Simulation summary

ωB97M-V/SMD//B3LYP-D4 gives the second transition state in the aqueous cleavage of the In-O bond of In(OH)2(H2O)-OZn(OH)(H2O)2 (a cluster model of an oxide of In, Ga, Zn or Sn, such as IGZO or ITO) by HF (3 further explicit waters, etchant at 1 mol/L, a path on which the metal first binds the new group; at this point: In-O breaks) an In–O(leaving group) Wiberg bond index of 0.09, a charge of the central In in Knizia's intrinsic atomic orbital scheme of 1.57 e and an intrinsic atomic orbital (IAO) charge of the departing oxygen of -1.05 e.
ωB97M-V/SMD//B3LYP-D4 predicts that In(OH)2(H2O)–OIn(OH)2(H2O) in an aqueous environment (reactant state, dash marks the bond to be attacked) has an In–O(leaving group) Wiberg bond index of 0.38, a charge of the central In in Knizia's intrinsic atomic orbital scheme of 1.66 e, an intrinsic atomic orbital (IAO) charge of the departing oxygen of -0.91 e, an ε_HOMO of -10.600 eV and a lowest unoccupied MO energy (orbital may be spatially diffuse) of -0.136 eV.